silver neptunyl(V) selenite [No. 2], 237Np Mössbauer spectroscopy by r2SCAN meta-GGA -> mean isomer shift against NpAl2 -24 mm/s